crystal; space group; theory; max. atomic-sphere spin moment ms [μB]
Os2NBr8; C2/m; r²SCAN+rVV10; 0.28